Simulation summary

At the r²SCAN level, the (010) surface of Zr3TiN2 [Amm2] (7.7 Å film) shows an average DOS within approximately ±0.2 eV of the Fermi level of 0.747 states/eV per atom.